{"formula": "LaScPt2Cu", "sg": "I-4m2, no. 119", "xc": "r²SCAN", "450 nm reflectance [%]": 42, "550 nm reflectance [%]": 44, "633 nm reflectance [%]": 45, "650 nm reflectance [%]": 45}
{"formula": "Pd5Al2Si", "sg": "Pbam, no. 55", "xc": "r²SCAN", "450 nm reflectance [%]": 48, "550 nm reflectance [%]": 51, "633 nm reflectance [%]": 54, "650 nm reflectance [%]": 56}
{"formula": "NiPd2As4", "sg": "C2/m, no. 12", "xc": "r²SCAN", "450 nm reflectance [%]": 56, "550 nm reflectance [%]": 61, "633 nm reflectance [%]": 65, "650 nm reflectance [%]": 64}
{"formula": "EuRuRhGe2", "sg": "I-4m2, no. 119", "xc": "r²SCAN", "450 nm reflectance [%]": 44, "550 nm reflectance [%]": 47, "633 nm reflectance [%]": 47, "650 nm reflectance [%]": 47}
{"formula": "CoAl4", "sg": "Cmmm, no. 65", "xc": "r²SCAN", "450 nm reflectance [%]": 55, "550 nm reflectance [%]": 59, "633 nm reflectance [%]": 62, "650 nm reflectance [%]": 62}
{"formula": "Sr2Zn3SnGe4", "sg": "P-4m2, no. 115", "xc": "r²SCAN", "450 nm reflectance [%]": 58, "550 nm reflectance [%]": 56, "633 nm reflectance [%]": 57, "650 nm reflectance [%]": 57}
{"formula": "VNi9Si2", "sg": "P4/mmm, no. 123", "xc": "r²SCAN", "450 nm reflectance [%]": 62, "550 nm reflectance [%]": 67, "633 nm reflectance [%]": 68, "650 nm reflectance [%]": 68}
{"formula": "Ca2CuAuN", "sg": "P21/m", "xc": "r²SCAN", "450 nm reflectance [%]": 40, "550 nm reflectance [%]": 39, "633 nm reflectance [%]": 34, "650 nm reflectance [%]": 34}
{"formula": "VMoNi", "sg": "P4/nmm, no. 129", "xc": "r²SCAN", "450 nm reflectance [%]": 62, "550 nm reflectance [%]": 65, "633 nm reflectance [%]": 65, "650 nm reflectance [%]": 65}
{"formula": "BaRhGa4", "sg": "Pmma, no. 51", "xc": "r²SCAN", "450 nm reflectance [%]": 52, "550 nm reflectance [%]": 51, "633 nm reflectance [%]": 50, "650 nm reflectance [%]": 51}
{"formula": "HfTa3N6", "sg": "P21/m, no. 11", "xc": "r²SCAN", "450 nm reflectance [%]": 38, "550 nm reflectance [%]": 32, "633 nm reflectance [%]": 29, "650 nm reflectance [%]": 28}
{"formula": "La10Si8N3", "sg": "P-62m, no. 189", "xc": "r²SCAN", "450 nm reflectance [%]": 42, "550 nm reflectance [%]": 41, "633 nm reflectance [%]": 45, "650 nm reflectance [%]": 45}
{"formula": "VCrRhIr", "sg": "Pmmm", "xc": "r²SCAN", "450 nm reflectance [%]": 64, "550 nm reflectance [%]": 66, "633 nm reflectance [%]": 66, "650 nm reflectance [%]": 66}
{"formula": "BaMgCu2Si2", "sg": "P-3m1, no. 164", "xc": "r²SCAN", "450 nm reflectance [%]": 44, "550 nm reflectance [%]": 37, "633 nm reflectance [%]": 35, "650 nm reflectance [%]": 35}
{"formula": "Ti2V3Ni", "sg": "R-3m, no. 166", "xc": "r²SCAN", "450 nm reflectance [%]": 54, "550 nm reflectance [%]": 60, "633 nm reflectance [%]": 63, "650 nm reflectance [%]": 63}
{"formula": "EuFe2Si2", "sg": "I4/mmm", "xc": "r²SCAN", "450 nm reflectance [%]": 43, "550 nm reflectance [%]": 49, "633 nm reflectance [%]": 49, "650 nm reflectance [%]": 49}
{"formula": "MoRhIr6", "sg": "P-6m2, no. 187", "xc": "r²SCAN", "450 nm reflectance [%]": 65, "550 nm reflectance [%]": 65, "633 nm reflectance [%]": 65, "650 nm reflectance [%]": 64}
{"formula": "Mg3Cu2Ga9", "sg": "Immm", "xc": "r²SCAN", "450 nm reflectance [%]": 75, "550 nm reflectance [%]": 71, "633 nm reflectance [%]": 69, "650 nm reflectance [%]": 69}
{"formula": "Y4SnAsTe2", "sg": "P2/m", "xc": "r2SCAN+rVV10", "450 nm reflectance [%]": 33, "550 nm reflectance [%]": 33, "633 nm reflectance [%]": 34, "650 nm reflectance [%]": 35}
{"formula": "ScFeB4", "sg": "Pbam, no. 55", "xc": "r²SCAN", "450 nm reflectance [%]": 44, "550 nm reflectance [%]": 43, "633 nm reflectance [%]": 48, "650 nm reflectance [%]": 48}
{"formula": "NiCu2Au", "sg": "I4/mmm, no. 139", "xc": "r²SCAN", "450 nm reflectance [%]": 58, "550 nm reflectance [%]": 64, "633 nm reflectance [%]": 65, "650 nm reflectance [%]": 65}
{"formula": "Mg2In2Sn", "sg": "C2/c, no. 15", "xc": "r²SCAN", "450 nm reflectance [%]": 72, "550 nm reflectance [%]": 75, "633 nm reflectance [%]": 80, "650 nm reflectance [%]": 81}
{"formula": "Hf2CuGa3", "sg": "R-3m, no. 166", "xc": "r²SCAN", "450 nm reflectance [%]": 47, "550 nm reflectance [%]": 49, "633 nm reflectance [%]": 50, "650 nm reflectance [%]": 51}
{"formula": "Ta2Co", "sg": "I4/mcm, no. 140", "xc": "r²SCAN", "450 nm reflectance [%]": 55, "550 nm reflectance [%]": 57, "633 nm reflectance [%]": 60, "650 nm reflectance [%]": 60}